Simulation summary

Compound; Symmetry; Case; Method; Formation energy of interstitial H⁺ at the valence-band top, from H2 gas [eV]
In4O12Sn3; P-1; H_i; r²SCAN, against HSE06's band edges; -1.98